Calculated properties

[HISS] diamond cubic Si (Fd-3m), defect pair of substitutional Au and substitutional Sb, spin-polarized, total moment 1 μB at charge state +1 and 2 μB at charge state 0 (remark: the spin is unsure; the carrier changes its orbital on the way; such barriers missed their lab check, and real ones can be far lower): Marcus barrier height for electron trapping at the defect with charge +1 = 1.57 eV, nonradiative hole capture barrier in the Marcus approximation, charge state 0 before capture = 0.10 eV
[DD-r2SCAN] 4H-SiC, Mo interstitial, spin-polarized, total moment 2 μB at charge state +2 and 1 μB at charge state +1 (remark: the spin is unsure; such barriers missed their lab check, and real ones can be far lower): nonradiative hole capture barrier in the Marcus approximation, charge state +1 before capture = 0.42 eV
[DD-r2SCAN] monoclinic HfO2, Tc atom occupying a Hf lattice site, spin-polarized, total moment 3 μB at charge state 0 and 2 μB at charge state -1 (remark: such barriers missed their lab check, and real ones can be far lower): Marcus barrier height for electron trapping at the defect with charge 0 = 0.46 eV
[DD-r2SCAN] wurtzite GaN (P63mc), Rh on Ga's site, net spin 0 μB at charge +2 and 1 μB at charge +1 (remark: such barriers missed their lab check, and real ones can be far lower): Marcus barrier height for electron trapping at the defect with charge +2 = 1.66 eV, classical hole-capture energy barrier from the crossing of the configuration-coordinate curves, initial charge +1 = 0.09 eV, nonradiative hole capture barrier in the Marcus approximation, charge state +1 before capture = 0.07 eV
[DD-r2SCAN] beta-Si3N4, Ir interstitial, spin-polarized, total moment 2 μB at charge state +1 and 1 μB at charge state 0 (remark: other motions may carry the capture; such barriers missed their lab check, and real ones can be far lower): Marcus barrier height for electron trapping at the defect with charge +1 = 0.54 eV
[DD-r2SCAN] α-quartz SiO2 (P3221), Be on Si's site, net spin 0 μB at charge 0 and 1 μB at charge -1 (remark: the spin is unsure; a lower electronic state was found; such barriers missed their lab check, and real ones can be far lower): Marcus barrier height for electron trapping at the defect with charge 0 = 0.29 eV, nonradiative hole capture barrier in the Marcus approximation, charge state -1 before capture = 0.03 eV
[DD-r2SCAN] monoclinic Ga2O3, N atom occupying an O lattice site, O site surrounded by 3 Ga atoms averaging 1.91 Å away, m_tot(q = +3) = 0 μB, m_tot(q = +2) = 1 μB, q = +3 not in its ground-state configuration (remark: one charge is never the lowest (negative U); a lower electronic state was found; such barriers missed their lab check, and real ones can be far lower): Marcus barrier height for electron trapping at the defect with charge +3 = 1.22 eV
[HSE06] InGaZnO4 (P2/m), S atom occupying an O lattice site, ordered cation arrangement, at the O site with 1 Ga and 3 In nearest neighbours, mean distance 2.15 Å, net magnetization 1 μB in charge state +1 and 0 μB in charge state 0, metastable structure in charge state +1 (remark: one charge is never the lowest (negative U); from an extrapolated curve; such barriers missed their lab check, and real ones can be far lower): Marcus barrier height for electron trapping at the defect with charge +1 = 0.79 eV, classical hole-capture energy barrier from the crossing of the configuration-coordinate curves, initial charge 0 = 0.02 eV, nonradiative hole capture barrier in the Marcus approximation, charge state 0 before capture = 0.04 eV
[DD-r2SCAN] zinc-blende GaAs (F-43m), vacancy of As, net spin 1 μB at charge 0 and 0 μB at charge -1 (remark: one charge is never the lowest (negative U); one vibration describes it poorly; from an extrapolated curve; such barriers missed their lab check, and real ones can be far lower): Marcus barrier height for electron trapping at the defect with charge 0 = 0.00 eV, classical hole-capture energy barrier from the crossing of the configuration-coordinate curves, initial charge -1 = 0.13 eV, nonradiative hole capture barrier in the Marcus approximation, charge state -1 before capture = 0.01 eV
[HSE06] monoclinic ZrO2, Ru atom occupying a Zr lattice site, spin-polarized, total moment 0 μB at charge state -2 and 1 μB at charge state -3 (remark: a lower electronic state was found; one charge is never the lowest (negative U); one vibration describes it poorly; from an extrapolated curve; such barriers missed their lab check, and real ones can be far lower): Marcus barrier height for electron trapping at the defect with charge -2 = 0.39 eV